Simulation summary

Compound; Space group; Case; Theory; Remark; Result
Mo atom inserted into amorphous HfAl₂O₅; -; in charge state +4, E_F = (E_VBM + E_CBM)/2, averaged over the most favourable site per cell; PBEsol on r2SCAN geometries; "not checked against measurements; a learned potential made the glass; the glass settled further in some cells"; "dissolution energy relative to bulk Mo 3.12 eV; insertion energy relative to an isolated Mo atom -4.00 eV"
cubic Al1 Ru1; Pm3̄m, #221; P interstitial (Pᵢ), most favorable position, P surrounded by 2 Al and 4 Ru atoms, supplied by PH₃ decomposition with H₂ evolution; PBEsol on rescaled r2SCAN geometries; not checked against measurements; "solution energy without ZPE correction 2.70 eV; dissolution energy with r2SCAN zero-point correction 2.55 eV"
an extra Ca atom in hydrogenated amorphous silicon carbonitride (SiCN:H) with 39% H; -; charge 0, mean over cells' lowest sites; r2SCAN+rVV10 on r2SCAN geometries; "not checked against measurements; the glass is a bond-switching model"; "dissolution energy relative to bulk Ca -0.87 eV; insertion energy relative to an isolated Ca atom -3.11 eV"
Al atom inserted into amorphous Si₄O₅N₂; -; in charge state +3, E_F = (E_VBM + E_CBM)/2, averaged over the most favourable site per cell; PBEsol on r2SCAN geometries; "not checked against measurements; a learned potential made the glass"; "dissolution energy relative to bulk Al 4.18 eV; insertion energy relative to an isolated Al atom 0.37 eV"
cubic Co1 Si2; Fm3̄m, #225; Li on the Si site (Li(Si)), chemical potentials bounded by the elemental phases or spontaneous vacancy formation, competing compounds not considered; RPBE on r2SCAN geometries; not checked against measurements; "solution energy of Li under Co-rich conditions, relative to bulk Li 0.68 eV; solution energy of Li under Si-rich conditions, relative to bulk Li 1.30 eV"
orthorhombic Ni2 Si1; Pnma, #62; O interstitial (Oᵢ), lowest-energy site, O coordinated by 2 Si and 4 Ni, relative to gas-phase O₂; r²SCAN; not checked against measurements; "solution energy without ZPE correction 0.07 eV; solution energy E_sol including zero-point energy 0.09 eV"
trigonal N1 Ta2; P3̄1m, #162; Sn on the N site (Sn(N)), most stable of the symmetry-inequivalent sites; RPBE on r2SCAN geometries; not checked against measurements; solution energy of Sn relative to bulk Sn and N₂ 9.40 eV
cubic N1 W1; Pm3̄m, #221; Ni on the N site (Ni(N)); RPBE on r2SCAN geometries; not checked against measurements; solution energy of Ni relative to bulk Ni and N₂ 2.43 eV